Q: What does RPBE//rev-vdW-DF2 give for the reaction RuCl2(CO)3* → RuCl2(CO)2* + CO* on Ru/Si-terminated CsCl-type RuSi(110) precovered with 16.5 Ru per nm² (slab area 0.97 × 10⁻¹⁴ cm² per cell) (remark: the program warned about an electronic state; an adsorbed state may be short-lived; it may split as it lands; the surface itself rearranges)?
A: The activation barrier relative to the adsorbed reactant is 0.38 eV.

Task: estimate the r2SCAN result for B substituting for As in ZB gallium arsenide (defect charge -2, local symmetry Td).
Answer: mean B–Ga distance over 4 neighbors of the defect B atom in a 64-site cell with one k-point 2.088 Å and total magnetic moment (spin contribution) 0 μ_B

Task: estimate the rev-vdW-DF2 result for the elementary step SiClCH3* → CH3* + SiCl* on CoSi2(110) with mixed Co/Si termination (remark: not checked against measurements).
Answer: ΔE of reaction with adsorbates at infinite separation -0.17 eV

Task: estimate the rev-vdW-DF2 result for the band of the symmetric N-C stretch of CH3 bonded to N (2 modes per cell) at the reacting site before the step N-Hf(NH2)(NMe2)2* + NH3 → N-Hf(NH2)2(NMe2)* + HNMe2 (earlier: Hf(NMe2)4 binds at N-H and loses NMe2 as HNMe2, then NH3 replaces the grafted group's NMe2 with NH2, releasing HNMe2) on β-Si3N4(0001) with 6.0 NH2 and 6.0 NH per nm² (1.5 nm² cell).
Answer: d_avg of the bonds involved in the stretching mode 1.451 Å

Q: What does LDA give for non-polar orthorhombic (Pbcn) HfO2 with Se on 3.12% of the anion sites (σ = 0, Hf32O62Se2 supercell) (remark: not checked against measurements)?
A: The energy relative to the polar o-phase (Pca2_1) is 72.1 meV per formula unit.

Q: What does r2SCAN give for LiF (Fm-3m) (in tension along [111], other stresses relaxed) (remark: past the first instability in r2SCAN)?
A: The minimum Li–F distance at maximum stress among atoms that are neighbors in the unstrained crystal is 2.4 Å and the length of the longest original Li–F bond at the stress maximum is 2.40 Å.

Q: What does DD-PBE0 on r2SCAN geometries give for an extra Mn atom in amorphous InGaZnO4 (charge +3, mean over cells) (remark: not checked against measurements; a learned potential made the glass; a lower path may be missing)?
A: The activation barrier for moving 10 Å from the ground-state site is 3.07 eV.

Q: What does r2SCAN ΔSCF on HSE06 geometries give for an As atom (bonded to 1 H at 1.50 Å, 1 Al at 2.45 Å, 1 Ga at 2.52 Å and 1 In at 2.65 Å; bonded to the added H; 1.4 Å into the In0.5Ga0.5As from the interface) at a regular As-As bond with added 2 H (charge 0; 1.2 Å into the In0.5Ga0.5As from the interface) in a stack of Al2O3 on As-terminated In0.5Ga0.5As(001) (remark: atoms' shifts narrowly missed their lab check; one small model of the interface; the alloy is an ordered stand-in; atoms move off their sites)?
A: The As 3d CLS vs. the mean BE in the defect-free In0.5Ga0.5As interior is 0.37 eV.

Task: estimate the RPBE result for In on Au's site next to a vacancy of Au in Au (Fm-3m) (in the lowest form on its migration path) (remark: a rival form or path lies close; the same calculation in PBEsol missed its lab check).
Answer: minimum principal component of the elastic dipole tensor (positive = expansive) -2.8 eV, P_2, elastic dipole tensor eigenvalue with P_1 ≤ P_2 ≤ P_3 (positive for expansion) -2.6 eV and largest principal value of the elastic dipole tensor (positive for lattice expansion) -2.3 eV

Q: What does HSE06 on r2SCAN geometries give for an O atom (neighbours Ga at 1.84 Å (which has 4 O), Ga at 1.90 Å (4 O), Ga at 1.93 Å (4 O); 2.56 Å from the defect) at an O vacancy holding one H (charge +1; as H on metal; the missing O was bonded to 2 Ga and 1 Zn; nearest metals Ga at 1.9 Å, Zn at 2.0 Å, Ga at 2.5 Å, Ga at 2.5 Å and Zn at 3.5 Å) in amorphous Ga-Zn oxide (Ga:Zn = 2:1) (remark: such values missed their lab check; a learned potential made the glass; includes a lasting rearrangement of the glass)?
A: The NQCC C_Q for ¹⁷O is 5.76 MHz and the EFG asymmetry parameter η is 0.03.

Q: What does binary-encounter-Bethe (BEB) theory on G0W0 levels//ωB97X-D3(BJ) give for gaseous SiEt(OMe) (name: ethyl(methoxo)silicon) (remark: not checked against measurements)?
A: The energy of the electron-impact ionisation cross-section maximum is 70 eV.

Task: estimate the transition-state theory on ωB97M-V//r2SCAN+rVV10 result for the etch step (*NH)2(*O)SiF + HF(g) → (*NH)(*O)SiF2 + *NH2 (HF breaking the Si-N back bond, with a neighbouring group of the surface as the proton's relay) on amorphous Si2N2O with 1.7 NH2, 3.4 OH and 3.4 NH per nm² (at a site where one Si atom starts bonded to F at 1.59, O at 1.64, N at 1.69, N at 1.71 Å, 1.18 nm² cell) (remark: r2SCAN+rVV10 missed its lab check on barriers; its edge-sharing tetrahedra may be unusually reactive; one patch of a glass that a learned potential made; one site of one small amorphous model; the surface is metastable, as it has a lower form; this method's largest rise lies between other states).
Answer: log10 r (r in s⁻¹ per free site) from the gas phase at 1 Torr, 250 °C -2.2, log10 r (r in s⁻¹ per free site) from the gas phase at 1 Torr, 600 °C -0.6, log10(k/s⁻¹) from the adsorbed state at 25 °C -8.3, log10(k/s⁻¹) from the adsorbed state at 250 °C 0.6 and log10(k/s⁻¹) from the adsorbed state at 600 °C 5.3